formula & symmetry & functional & result \\
\hline
KNO₃-IV & - & DFT (r2SCAN) & mean Bader charge (K) 0.90 e; mean Bader charge (N) 0.89 e; mean Bader charge (O) -0.60 e \\
C₃H₁₀ClNO₃ & P2₁2₁2₁ & r2SCAN+rVV10 & electrons per atom (filled shells, N 2p) 3.9; band centre from the valence band top (filled shells, N 2p) -6.47 eV; electrons per atom (filled shells, Cl 3p) 5.6; band centre from the valence band top (filled shells, Cl 3p) -0.46 eV \\